Q: What does HSE06+D3(BJ) give for tetragonal ytterbium oxybromide (space group P4/nmm) (remark: 4f levels left out)?
A: The calculated lowest direct band-gap energy E_dir is 5.499 eV.

Task: estimate the HISS result for a V_Ti⁰ center (next to 10 Al and 2 Ti) in orthorhombic Ti₃TaPt₂Al₆ (space group Imm2) (24-atom cell) (remark: doubtful: the average over energy may be far from the value at the Fermi level itself, and can even change the other way).
Answer: density of states within about 0.4 eV of the Fermi energy 0.437 states/eV per atom

Task: estimate the LDA result for the (100) face of orthorhombic NaCa₃Bi₂H (space group Immm) (6.9 Å film).
Answer: work function φ 3.56 eV

Q: What does HSE06 give for tetragonal SnGe₉Si₂ (space group P4̄m2)?
A: The calculated max. energy gap near EF is 0.663 eV and the calculated energy gap between occupied and unoccupied states is 0.663 eV.